DFT results

r2SCAN meta-GGA predicts that Li7Mn4As6 [Pmm2] has a bulk elastic modulus of 46 GPa.
r2SCAN meta-GGA predicts that Ca5Tm10H4O10F16 [P-3m1] has a bulk elastic modulus of 107 GPa.
DFT (PBEsol) gives Pb2InPaS6 [P21/c] a bulk elastic modulus of 66 GPa.
r²SCAN+rVV10 predicts that PbPoTe [Fmmm] has a bulk elastic modulus of 41 GPa.
r²SCAN+D4 predicts that Pt3Te2 [R-3m] has a bulk elastic modulus of 61 GPa.
r²SCAN+U gives CsNiO2 [Cmce] a bulk elastic modulus of 33 GPa.
DFT (PBEsol) predicts that Nb2ReB2 [P4/mbm] has a bulk elastic modulus of 306 GPa.
r2SCAN meta-GGA predicts that CsRbBi2 [P21/c] has a bulk elastic modulus of 11 GPa.
r²SCAN+U gives FeVO3 [R3c] a bulk elastic modulus of 219 GPa.
r2SCAN meta-GGA predicts that PbTi2GeW2O12 [Pc] has a bulk elastic modulus of 119 GPa.
r²SCAN+rVV10 gives Sr4BiO3 [R-3m] a bulk elastic modulus of 71 GPa.
r²SCAN+U gives Ag4PbNiO6 [P312] a bulk elastic modulus of 119 GPa.
r2SCAN meta-GGA gives NaSc4B4O2N [P-3m1] a bulk elastic modulus of 160 GPa.
r2SCAN meta-GGA predicts that Pd2OCl2 [I41/amd] has a bulk elastic modulus of 55 GPa.
r2SCAN meta-GGA predicts that La2AcPo3 [P-3m1] has a bulk elastic modulus of 50 GPa.
r²SCAN+rVV10 gives Rb5Li8Mg6H8F17 [Cmmm] a bulk elastic modulus of 64 GPa.
r²SCAN+rVV10 gives PbHg3Ti4O12 [R-3] a bulk elastic modulus of 170 GPa.
r2SCAN meta-GGA gives LiCa2In [Fm-3m] a bulk elastic modulus of 29 GPa.
r²SCAN+rVV10 gives chalcopyrite CdSnP2 a bulk elastic modulus of 68 GPa.
r2SCAN meta-GGA gives Li2Zn3GeP4 [I-42m] a bulk elastic modulus of 73 GPa.
r²SCAN+rVV10 predicts that CsGeCl3 [I-43m] has a bulk elastic modulus of 15 GPa.
r²SCAN+rVV10 gives Mo2Se3S [P-6m2] a bulk elastic modulus of 52 GPa.
r²SCAN+U predicts that Bi3Ni2TaO9 [P3c1] has a bulk elastic modulus of 110 GPa.
r²SCAN+rVV10 predicts that Sn8Si4TeSe5S10 [P1] has a bulk elastic modulus of 21 GPa.
r2SCAN meta-GGA gives TiNb4N10 [P4/mmm] a bulk elastic modulus of 163 GPa.
r²SCAN+rVV10 gives AgHg2GaS4 [I-42m] a bulk elastic modulus of 66 GPa.
r2SCAN meta-GGA predicts that LaZn2Si2 [I4/mmm] has a bulk elastic modulus of 88 GPa.
r²SCAN+rVV10 predicts that MgZn3Sb8O16 [C222] has a bulk elastic modulus of 60 GPa.
r2SCAN meta-GGA predicts that Cu2BeSiS4 [Pmn21] has a bulk elastic modulus of 92 GPa.
r²SCAN+rVV10 predicts that β-TlInS2 has a bulk elastic modulus of 25 GPa.
r²SCAN+rVV10 predicts that GaAlN2 [Pmn21] has a bulk elastic modulus of 207 GPa.
DFT (PBEsol) predicts that Sc6FeInTe [P-6] has a bulk elastic modulus of 76 GPa.